Q: What does binary-encounter-Bethe (BEB) theory on Hartree-Fock orbitals with an ωB97M-V threshold give for gaseous SiF2(NiPr2) (name: (diisopropylamido)difluorosilicon) (remark: not checked against measurements)?
A: The total electron-impact ionization cross section at 50 eV is 19.1 Å², the total electron-impact ionization cross section at 70 eV is 21.0 Å², the total electron-impact ionization cross section at 100 eV is 20.9 Å², the total electron-impact ionization cross section at 200 eV is 17.2 Å², the total electron-impact ionization cross section at 500 eV is 10.4 Å² and the total electron-impact ionization cross section at 1000 eV is 6.35 Å².

Task: estimate the r²SCAN result for an In atom (bonded to 5 O and 1 H; to 6 O without the defect; 1.96 Å from the defect) at an O vacancy holding one H (charge +1; as H on metal; the missing O was bonded to 2 In and 1 Zn; nearest metals In at 2.1 Å, In at 2.1 Å, Zn at 2.7 Å, Zn at 3.6 Å and Zn at 3.6 Å) in reduced-density amorphous InGaZnO4 (ρ = 5.53 g cm⁻³) (remark: such values missed their lab check, which had only other elements; a learned potential made the glass).
Answer: quadrupole coupling C_Q of ¹¹⁵In -116 MHz and field-gradient asymmetry η 0.62

Task: estimate the r²SCAN+rVV10 result for Pb-doped rutile TiO2 with 1 Pb replacing Ti and 2 interstitial H per 8 formula units (lowest-energy configuration found, relaxed to zero stress, space group Cm, parent rutile axes with a ≤ b) (remark: not checked against measurements).
Answer: lattice constant a 4.818 Å, lattice constant b 5.053 Å, lattice constant c 3.004 Å, volume per formula unit 36.13 Å³ and largest deviation of a cell angle from 90° 8.9 degrees

Q: What does rev-vdW-DF2 on r²SCAN+rVV10 geometries give for one Ir atom on a free-standing pristine MoS2 monolayer with the trigonal prismatic 1H structure (remark: the same calculation in r2SCAN+rVV10 missed its lab check)?
A: The binding energy (at its deepest site, against the free atom, positive if bound) is 3.45 eV and the energy relative to the free atom (at the transition state for passing through) is -0.26 eV.

Task: estimate the PBEsol result for wurtzite AlN with Er on 25% of the cation sites (stress-free, one quasi-random Al36Er12N48 cell) (remark: the same calculation in r2SCAN+rVV10 missed its lab check).
Answer: optical permittivity perpendicular to c 5.37 and optical permittivity along c 5.53

Task: estimate the HSE06 on r²SCAN geometries result for an O atom (bonded to 2 In, 1 Ga and 1 Zn; to 1 In and 2 Ga without the defect; 3.83 Å from the defect) at interstitial H (charge -1; as a hydroxyl; nearest metals Ga at 2.4 Å, In at 2.4 Å, In at 2.7 Å, Ga at 2.9 Å and In at 2.9 Å) in amorphous multicomponent oxide with In, Ga and Zn cations in a mole ratio of 5:1:3 (remark: such values missed their lab check; a learned potential made the glass; the structure isn't a minimum in HSE06; metals trap two of the electrons, and in HSE06 such forms are almost never as stable as charge +1; includes a lasting rearrangement of the glass).
Answer: quadrupole coupling C_Q of ¹⁷O 3.88 MHz

Task: estimate the r²SCAN + transition-state theory result for an O vacancy in amorphous In-Zn oxide (In:Zn = 1:3) (153-atom sample no. 5) (remark: a learned potential made the glass; not checked against measurements).
Answer: log10 of the defect's diffusivity in cm²/s (at 100 °C, Fermi level at the conduction band minimum, with trapping at charge 0) -15.1, log10 of the defect's diffusivity in cm²/s (at 200 °C, Fermi level at the conduction band minimum, with trapping at charge 0) -12.1, log10 of the defect's diffusivity in cm²/s (at 300 °C, Fermi level at the conduction band minimum, with trapping at charge 0) -10.1 and log10 of the defect's diffusivity in cm²/s (at 400 °C, Fermi level at the conduction band minimum, with trapping at charge 0) -8.7

Q: What does PBE0-D3(BJ)/SMD//B3LYP-D4 give for H3PO4-mediated Si–N bond hydrolysis in Si(OH)3–N(CH3)2 (SiCN cluster model) in water (microsolvated by 3 extra waters, 1 mol/L etchant, associative route) (remark: this method missed its lab check; ωB97M-V's Si-N barriers are far below those from measured etch rates)?
A: The Gibbs energy barrier at 25 °C (largest rise from the reactants or any minimum reached first, even off the path) is 28.5 kJ/mol and the log10 of the Eyring rate per bond in s⁻¹ (25 °C, 1 mol/L of etchant) is 7.8.

Task: estimate the HSE06 result for Au_i in 4H-CSi (remark: a lower state may be missing; a further charge may be stable; this method missed its lab check).
Answer: lowest stable charge -1 e

Task: estimate the r²SCAN on PBEsol geometries result for randomly placed Ti vacancies in Al3Ti (I4/mmm) (D022 structure, 12.0 per 100 lattice sites, or 48% of the Ti sites) (remark: many defects may have changed form on relaxing; a cell changed shape, which a film might not allow).
Answer: density of states at the Fermi level 0.42 states/(eV atom)

Q: What does LAK ΔSCF on r²SCAN geometries give for an O atom (neighbours Ga at 1.87 Å (which has 4 O), Zn at 1.95 Å (4 O), Zn at 2.01 Å (4 O), Zn at 2.05 Å (4 O)) in a-GaZnO (Ga:Zn = 1:2) (pristine, quenched model 1) (remark: not checked against measurements; a learned potential made the glass)?
A: The core-level O 1s binding-energy shift (relative to its element's mean in the defect-free film) is 0.45 eV.

Task: estimate the PBE0-D3(BJ)//ωB97X-D3(BJ) result for the gas-phase dissociative electron attachment e⁻ + Nb(NtBu)(NEt2) → Nb(NtBu) + NEt2⁻ (remark: not checked against measurements; a ground state's spin is unsure).
Answer: thermochemical threshold energy at 0 K 2.57 eV